RPBE + a Boltzmann size-effect model predicts that Lu₂Ni₂In (space group Cmmm, no. 65) (orientation average, monocrystalline, completely diffuse surface scattering, lattice constant a < b) (remark: not checked against measurements; its bulk resistivity comes from a calculation that missed its lab check) has a 295 K resistivity of a 5 nm-thick film of 37.0 μΩ·cm, a 295 K resistivity of a 10 nm-thick film of 27.9 μΩ·cm, a 295 K resistivity of a 20 nm-thick film of 23.2 μΩ·cm and a 295 K resistivity of a 50 nm-thick film of 20.5 μΩ·cm.

r2SCAN+rVV10 predicts that polar orthorhombic (Pca21) ZrO2 with N on 3.12% of the anion sites and compensating vacancies on 1.56% of the O sites ((111) film at +2% biaxial strain, Zr32O61N2 cell, uniform polarization reversal through the tetragonal structure) (remark: not checked against measurements; the tetragonal structure is distorted) has an energy of the polarization-reversed state with respect to the starting state, for a fixed dopant arrangement of 6.8 meV per formula unit, a half the switched polarization along c of 43.2 μC/cm2 and a spontaneous polarization Ps perpendicular to the film plane of 24.5 μC/cm2.

DFT (LDA) predicts that rock-salt AlN co-doped with 4.17 at.% B and 4.17 at.% Gd (cation basis) (zero stress, one Al₄₄B₂Gd₂N₄₈ special quasirandom structure (SQS)) (remark: the same calculation in r2SCAN+rVV10 missed its lab check) has an E − Ewz of 278.9 meV per formula unit.

DFT-HSE06 predicts that a C atom occupying a Te lattice site in ZnTe (space group F4̄3m, no. 216) (charge state -2) has a d_C–Zn (4 nearest Zn) of 1.98 Å and a longitudinal force constant ΦL(C–Zn) for the 4 Zn atoms nearest to C of 8.5 eV/Å².